Calculated properties

NbON (space group I41md); r2SCAN; ion-clamped dielectric constant: 7.98; lowest optical phonon frequency ω_opt(Γ): 88 cm^-1; max. Gamma-point phonon frequency (incl. LO/TO splitting): 855 cm^-1; ω_min of the polar optical modes: 88 cm^-1; static birefringence: 3.05
β-LaB5O9; r2SCAN; ion-clamped dielectric constant: 2.99; lowest optical phonon frequency ω_opt(Γ): 71 cm^-1; max. Gamma-point phonon frequency (incl. LO/TO splitting): 1489 cm^-1
LiPt2S3 (space group No. 186); r2SCAN; ion-clamped dielectric constant: 10.50
TlBiO2 (space group No. 15); r2SCAN; ion-clamped dielectric constant: 5.24; lowest optical phonon frequency ω_opt(Γ): 50 cm^-1; max. Gamma-point phonon frequency (incl. LO/TO splitting): 581 cm^-1; average frequency ω_avg of the polar lattice vibrations: 127 cm^-1
NaNO3 (space group No. 40); r2SCAN; ion-clamped dielectric constant: 2.20; lowest optical phonon frequency ω_opt(Γ): 44 cm^-1; max. Gamma-point phonon frequency (incl. LO/TO splitting): 1495 cm^-1; average frequency ω_avg of the polar lattice vibrations: 65 cm^-1
NbO2(ClO2) (space group Cm); r2SCAN; ion-clamped dielectric constant: 4.06
MgF2 (space group No. 205); HSE06; ion-clamped dielectric constant: 2.01; lowest optical phonon frequency ω_opt(Γ): 130 cm^-1; max. Gamma-point phonon frequency (incl. LO/TO splitting): 600 cm^-1 [experimental value: MgF2 (rutile, P42/mnm): electronic permittivity = 1.9]
ScTeCl (space group No. 12); r2SCAN; ion-clamped dielectric constant: 6.01
AgBr (space group No. 65); r2SCAN; ion-clamped dielectric constant: 5.36; minimum optical vibrational frequency: -19 cm^-1; max. Gamma-point phonon frequency (incl. LO/TO splitting): 139 cm^-1 [experimental value: AgBr (Fm-3m): electronic permittivity = 4.6]
RbCdScSe3 (space group Cmcm); PBEsol; ion-clamped dielectric constant: 6.61; lowest optical phonon frequency ω_opt(Γ): 40 cm^-1; max. Gamma-point phonon frequency (incl. LO/TO splitting): 262 cm^-1; total width of the hyperbolic bands: 164 cm^-1; ω_min of the polar optical modes: 54 cm^-1
PbSb2O6-type CaSb2O6 (space group No. 162); HSE06; ion-clamped dielectric constant: 3.21; lowest optical phonon frequency ω_opt(Γ): 146 cm^-1; max. Gamma-point phonon frequency (incl. LO/TO splitting): 724 cm^-1
K2Th2P3F (space group No. 187); r2SCAN; ion-clamped dielectric constant: 7.40; lowest optical phonon frequency ω_opt(Γ): 27 cm^-1; max. Gamma-point phonon frequency (incl. LO/TO splitting): 308 cm^-1; ω_min of the polar optical modes: 59 cm^-1; static birefringence: 1.99
NH4NaI2 (space group No. 111); r2SCAN; ion-clamped dielectric constant: 3.39
LiBiSe2 (space group Fd-3m); r2SCAN; ion-clamped dielectric constant: 10.60
Rb2CuRhBr6 (space group No. 79); r2SCAN; ion-clamped dielectric constant: 8.50
BaNbO2N (space group No. 99); r2SCAN; ion-clamped dielectric constant: 5.36; lowest optical phonon frequency ω_opt(Γ): 135 cm^-1; max. Gamma-point phonon frequency (incl. LO/TO splitting): 922 cm^-1; ω_min of the polar optical modes: 135 cm^-1; static birefringence: 2.85